compound & space group & theory & result \\
\hline
CaNiCo2O6 & Cm & HSE & calculated smallest direct band-gap energy E_g,dir 3.02 eV \\
MgBe3Te4 & C2 & r2SCAN+rVV10 & calculated smallest direct band-gap energy E_g,dir 2.45 eV \\
α-CF4 & C2/c & HSE & calculated smallest direct band-gap energy E_g,dir 11.87 eV \\
CsRb2GaOS2 & P21/c & r²SCAN & calculated smallest direct band-gap energy E_g,dir 3.32 eV \\
LaZnAlP2O & Pmn21 & HSE & calculated smallest direct band-gap energy E_g,dir 2.20 eV; crystallographic density D_x 4.36 g/cm^3; energy relative to competing phases 103 meV/atom \\
TlTaO2F2 & P21/c & HSE & calculated smallest direct band-gap energy E_g,dir 4.67 eV \\
Cr3O5 & P-1 & r2SCAN+U & calculated smallest direct band-gap energy E_g,dir 1.66 eV \\
ZrSnN2 & R3m & r²SCAN & calculated smallest direct band-gap energy E_g,dir 2.13 eV \\